Simulation summary

formula  symmetry  case  theory  result
TaW6Al  P4/mmm  -  r2SCAN  a-axis lattice constant 4.487 angstrom; lattice constant c 6.356 angstrom
Y₃AuAl₃Si₂  P31m  -  r2SCAN  a-axis lattice constant 6.950 angstrom; lattice constant c 4.250 angstrom
stannite Cu2CdSiTe4  I-42m  Ge substituting for Te, 5% Ge  r2SCAN  a-axis lattice constant 6.105 angstrom; lattice constant c 11.90 angstrom; mean dopant–neighbour distance over the 4 closest atoms 2.451 angstrom; lattice volume change on a per-atom basis -1.012 %
Sc₄Rh₂AuCu  R3̄m  Ni-on-Cu substitution, 1 out of 4  r2SCAN  a-axis lattice constant 4.605 angstrom; lattice constant c 22.61 angstrom; mean dopant–neighbour distance over the 8 closest atoms 2.767 angstrom; lattice volume change on a per-atom basis -0.411 %